Relaxed structures from a DFT study of Be on B's site next to Si on B's site in BAs (F-43m)

They can include metastable forms, forms that only their symmetry keeps from distorting, and reference structures, such as a clean host or a free molecule. Many lattices were held, and may come from another functional. Learned potentials proposed many of the starting structures, and made any amorphous part.

A supercell with the defect (108 As, 106 B, 1 Be and 1 Si atoms), relaxed in r2SCAN:
216
Lattice="0 14.3535 0 -14.3535 0 0 0 0 14.3535" pbc="T T T"
B -4.783 0 0.002
Be -0.036 0.024 0.036
B -7.169 2.395 0.004
B -9.557 4.802 0.007
B -4.792 4.795 -0.001
B -0.004 4.789 0.004
B -11.961 7.177 0.003
B -7.173 7.178 0.003
B -2.396 7.176 0.002
B -9.556 9.555 0.002
B -4.793 9.56 0.005
B -0.004 9.561 0.004
B -11.935 11.897 0.029
B -2.415 11.943 0.018
B -7.173 11.959 0.004
B -9.533 14.347 0.04
B -11.95 2.455 0.059
As -13.116 1.237 1.243
As -8.349 1.199 1.223
As -3.585 1.195 1.196
As -10.748 3.63 1.222
As -5.977 3.591 1.199
As -1.196 3.584 1.196
As -13.16 5.984 1.2
As -8.364 5.989 1.2
As -3.59 5.98 1.198
As -10.764 8.369 1.2
As -5.984 8.369 1.198
As -1.201 8.368 1.2
As -13.163 10.74 1.224
As -8.371 10.763 1.198
As -3.604 10.75 1.198
As -1.25 13.119 1.25
As -10.77 13.157 1.207
As -5.977 13.157 1.199
B -11.944 0.018 2.416
B -14.339 2.412 2.411
B -9.563 2.399 2.403
B -4.781 2.391 2.391
B -11.961 4.802 2.409
B -7.174 4.787 2.394
B -2.39 4.783 2.39
B -9.566 7.178 2.396
B -4.785 7.177 2.393
B -0.003 7.176 2.396
B -11.961 9.554 2.406
B -7.176 9.568 2.394
B -2.396 9.567 2.395
B -0.018 11.943 2.414
B -9.567 11.96 2.394
B -4.787 11.958 2.396
B -2.418 14.338 2.418
B -7.163 14.352 2.406
As -10.751 1.197 3.605
As -5.975 1.196 3.595
As -1.197 1.195 3.585
As -13.16 3.604 3.604
As -8.368 3.593 3.594
As -3.587 3.588 3.587
As -10.764 5.988 3.597
As -5.979 5.981 3.59
As -1.198 5.98 3.59
As -13.16 8.366 3.597
As -8.372 8.373 3.589
As -3.59 8.371 3.59
As -10.766 10.763 3.591
As -5.981 10.763 3.59
As -1.198 10.751 3.603
As -13.161 13.158 3.586
As -8.37 13.157 3.592
As -3.605 13.158 3.605
B -9.558 0.003 4.793
B -0.002 0 4.782
B -11.959 2.397 4.787
B -7.173 2.395 4.785
B -2.391 2.391 4.781
B -9.567 4.788 4.786
B -4.783 4.785 4.783
B 0.001 4.795 4.792
B -11.961 7.178 4.787
B -7.175 7.177 4.784
B -2.394 7.176 4.784
B -9.568 9.568 4.784
B -4.785 9.568 4.784
B -0.005 9.56 4.793
B -11.964 11.963 4.782
B -7.175 11.959 4.785
B -2.397 11.958 4.786
B -4.792 14.351 4.792
As -13.16 1.197 5.977
As -8.366 1.197 5.982
As -3.595 1.196 5.975
As -10.764 3.592 5.979
As -5.98 3.59 5.98
As -1.199 3.591 5.977
As -13.16 5.989 5.98
As -8.371 5.982 5.981
As -3.59 5.981 5.979
As -10.765 8.369 5.976
As -5.981 8.372 5.98
As -1.198 8.369 5.984
As -13.16 10.762 5.978
As -8.371 10.762 5.978
As -3.59 10.763 5.981
As -10.764 13.157 5.978
As -5.98 13.157 5.979
As -1.199 13.157 5.977
B -11.962 0.001 7.17
B -7.164 0.003 7.164
B -9.565 2.397 7.174
B -4.785 2.395 7.173
B -0.004 2.395 7.169
B -11.959 4.798 7.165
B -7.176 4.786 7.175
B -2.394 4.787 7.174
B -9.567 7.177 7.175
B -4.785 7.177 7.175
B -0.003 7.178 7.173
B -11.964 9.557 7.163
B -7.176 9.568 7.175
B -2.394 9.568 7.176
B -9.566 11.959 7.169
B -4.785 11.959 7.175
B -0.004 11.959 7.172
B -2.406 14.352 7.163
As -1.223 1.199 8.348
As -13.162 3.613 8.349
As -10.763 10.74 8.349
As -8.346 13.156 8.345
As -10.765 1.197 8.362
As -5.982 1.197 8.365
As -8.372 3.59 8.372
As -3.594 3.593 8.368
As -10.765 5.983 8.371
As -5.982 5.982 8.371
As -1.2 5.989 8.364
As -13.159 8.365 8.365
As -8.37 8.37 8.37
As -3.59 8.373 8.372
As -5.978 10.762 8.371
As -1.198 10.763 8.371
As -13.16 13.157 8.363
As -3.593 13.157 8.37
B -9.525 0.007 9.525
B -11.957 2.426 9.535
B -11.968 11.923 9.53
B -0.04 14.347 9.533
B -4.793 0.003 9.558
B -7.174 2.397 9.565
B -2.403 2.399 9.563
B -9.567 4.788 9.567
B -4.786 4.788 9.566
B -0.007 4.802 9.556
B -11.961 7.176 9.566
B -7.175 7.177 9.567
B -2.396 7.178 9.566
B -9.566 9.562 9.566
B -4.784 9.568 9.568
B -0.002 9.555 9.556
B -7.169 11.959 9.566
B -2.394 11.96 9.567
As -10.644 13.049 10.644
As -13.279 1.314 10.659
As -1.223 3.63 10.748
As -8.362 1.197 10.765
As -3.605 1.197 10.75
As -10.767 3.598 10.767
As -5.98 3.593 10.764
As -13.16 5.984 10.763
As -8.371 5.983 10.765
As -3.597 5.988 10.763
As -10.763 8.368 10.763
As -5.977 8.369 10.764
As -1.2 8.369 10.763
As -13.161 10.738 10.751
As -8.349 10.74 10.762
As -3.591 10.763 10.766
As -5.978 13.157 10.764
As -1.207 13.157 10.77
B -2.416 0.018 11.944
B -0.059 2.455 11.949
B -0.029 11.897 11.935
B -7.17 0.001 11.962
B -9.535 2.426 11.957
B -4.787 2.397 11.959
B -11.965 4.791 11.965
B -7.165 4.798 11.959
B -2.41 4.802 11.961
B -9.566 7.176 11.961
B -4.787 7.178 11.961
B -0.003 7.177 11.961
B -11.96 9.559 11.96
B -7.163 9.557 11.964
B -2.406 9.554 11.961
B -9.531 11.923 11.968
B -4.783 11.963 11.964
Si -11.974 14.329 11.974
As -1.243 1.237 13.116
As -5.977 1.197 13.16
As -13.162 3.597 13.161
As -8.35 3.613 13.162
As -3.604 3.604 13.16
As -10.763 5.984 13.16
As -5.98 5.989 13.16
As -1.201 5.984 13.159
As -13.16 8.369 13.16
As -8.365 8.365 13.159
As -3.597 8.366 13.159
As -10.751 10.738 13.161
As -1.225 10.74 13.162
As -5.978 10.762 13.159
As -8.363 13.157 13.16
As -3.586 13.158 13.161
As -10.659 1.314 13.279
As -13.255 12.977 13.254
B -2.411 2.412 14.339
